Simulation summary

At the HSE06 level, Au2Cs2TeSe [C2/m] (2 + 2 superlattice) shows a mean electron mass of 0.40 m_e.
According to r2SCAN, barium digermanide (BaGe2) [P-3m1] has a density of states within about 0.4 eV of the Fermi level of 0.140 states/eV per atom.
According to PBEsol+DMFT, titanium indium nitride (Ti2In2N) [R-3m] has a largest lasting moment of a d shell in the paramagnet of 0.133 μB, a largest instantaneous moment of a d shell of 1.569 μB and a mass enhancement of the quasiparticles of 1.179.
At the TM level, ZrMnCoSn [F-43m] (remark: doubtful: it includes the strain energy of another functional's geometry) shows an energy of formation of -0.3 eV/atom.
According to MACE-MPA-0 (machine-learned potential), intermetallic Co6AlGa [P4/nmm] (2 + 2 superlattice) has a shear modulus (Hill average) of 64.85 GPa, a Young's modulus (Hill average) of 172.9 GPa, a Poisson's ratio (Hill average) of 0.333, a longitudinal speed of sound in a polycrystal of 5.648 km/s, a transverse speed of sound in a polycrystal of 2.827 km/s and an elastic Debye temperature of 418.0 K.
At the PET-OMat-S (machine-learned potential) level, Mn2Al4GaGe [P-6m2] (1 + 1 superlattice) shows a bulk modulus of 108 GPa.
At the PET-OMAD-S (machine-learned potential) level, strontium cadmium bismuth hydride (SrCdBiH) [P4/nmm] shows a bulk modulus of 37 GPa.
At the MS0 level, GaIn3Se2S2 [Pm] (remark: doubtful: it includes the strain energy of another functional's geometry) shows an energy of formation of -0.5 eV/atom.
At the MACE-MPA-0 (machine-learned potential) level, BaPtGaSnGe [Amm2] (2 + 2 superlattice) shows a bulk modulus of 63 GPa.
According to BEEF-vdW, intermetallic CoPdMn2 [R-3m] has a net moment of 2.3 μB/atom.
According to PBEsol, intermetallic Ti2RuIr [Fm-3m] has a density of states within about 0.4 eV of the Fermi level of 1.157 states/eV per atom.
At the MACE-MPA-0 (machine-learned potential) level, erbium iridium germanide (ErIrGe3) [I4mm] shows an elastic constant C44 of 22.75 GPa, a highest zone-centre vibration of the computed cell of 259.4 cm⁻¹, a Poisson's ratio (Hill average) of 0.385, a longitudinal speed of sound in a polycrystal of 3.896 km/s, a transverse speed of sound in a polycrystal of 1.686 km/s and an elastic Debye temperature of 211.6 K.
At the PBEsol level, plutonium rhodium boride (PuRh3B2) [P6/mmm] shows a net moment of 0.9 μB/atom.
According to r2SCAN+rVV10, Cu3Au-type Ni3Mn has a net moment of 1.4 μB/atom. When it is measured, the saturation moment per atom is 1.1 μB (Cu3Au(L1_2) type, ordered, extrapolated to 0 K, highest reported value).
According to AM05, intermetallic NiPtZn6 [P4/nmm] (2 + 2 superlattice) has a density of states within about 0.4 eV of the Fermi level of 0.267 states/eV per atom.
At the PET-OMAD-S (machine-learned potential) level, Sb2As5P5 [Pc] (2 + 2 superlattice) shows a volume of 21 Å³/atom.